First-principles data

We ran r2SCAN meta-GGA on a ruthenium atom occupying a hafnium lattice site in HfSiO4 (hafnium orthosilicate) (I41/amd) (1 in 8) and found that its substitutional energy is 10.97 eV.
When the Rh2WO6 (001) surface (P42/mnm) (4.5 Å film) is calculated with DFT (PBEsol), the computed electronic band gap is 0.00 eV.
When Nb3S4 (P-3m1) is calculated with r2SCAN+D3(BJ), the computed electronic band gap is 0.00 eV. When Nb3S4 (P63/m) is measured, the band gap is 0 eV (a metal, no gap).
We ran DFT (PBEsol) on a (10-10) slab of YAgSn (about 8 Å thick, with Zn for the outermost Ag) and found that its density of states within about 0.2 eV of the Fermi energy is 0.683 states/eV per atom.
When the TaRh6Pt5 (010) surface (Cmmm) (5.8 Å film) is calculated with r2SCAN meta-GGA, the electron work function is 5.11 eV.
When Rb2MgCrH6 (P-3m1) is calculated with HSE06 hybrid DFT, the C44 is 5.13 GPa, the ν_VRH is 0.253, the polycrystalline P-wave velocity is 3.702 km s⁻¹, the vt (polycrystal) is 2.127 km s⁻¹ and the θD from elastic constants is 278.6 K.
When the (100) surface of Na2AgPO4 (I-42m) (7.2 Å film) is calculated with HSE06 hybrid DFT, the ionization potential (IP) is 5.10 eV.
We ran r2SCAN meta-GGA on Sr3PtAlIn2Sn2 (Amm2) and found that its formation energy is -0.69 eV/atom.
When a neutral tellurium monovacancy (site 2 of 2) in Sr4Te3 (R-3m) (28-atom cell, Sr-rich) is calculated with HSE06 hybrid DFT (remark: doubtful: it includes the strain energy of another functional's geometry), the formation energy is 0.52 eV.
When a (001) slab of Zr3Au2Zn4 (about 14 Å thick ({10-11} on the underlying hexagonal axes), with Mg for the outermost Zn) is calculated with HSE06 hybrid DFT, the density of states within about 0.2 eV of the Fermi energy is 0.465 states/eV per atom.
We ran r2SCAN+D3(BJ)-ATM on a zinc atom occupying a gallium lattice site in Ag2GaBO4 (I-4) (1 in 5) and found that its M_tot per cell is 1 Bohr magnetons and its largest local spin magnetic moment μ_spin is 0.077 Bohr magnetons.
We ran r2SCAN meta-GGA on the Sr2Pt2InSn3 (010) surface (Cm) (8.9 Å film) and found that its electron work function is 3.81 eV.